DFT results

formula & case & method & remark & result \\
\hline
CH3-functionalized silicon (111) with a single Si-CH3 bond at each outermost atom & etch step (*Si)3Si(CH3) + HCl(g) → (*Si)2SiCl(CH3) + *SiH (HCl breaking the Si-Si back bond), 1.15 nm² cell & r2SCAN+rVV10 & - & dipole change Δμ per cell along the outward surface normal (TS minus starting surface) -0.64 e Å; Hirshfeld charge on the reacting Cl atom at the transition state -0.29 e; Hirshfeld charge on the reacting H atom at the transition state -0.04 e; Δμ⊥ per cell (initial surface → adsorbed products, outward positive) -0.12 e Å \\
amorphous SiO2 with 4.1 OH per nm² & reaction O-H* + SiMe3(NHSiMe3) → O-SiMe2(NHSiMe3)* + CH4 (first ligand exchange), 1.45 nm² cell & r2SCAN+rVV10 & one patch of a glass that a learned potential made & change in slab dipole per cell along the outward normal from before to after the step, once any volatile product has left 0.24 e Å \\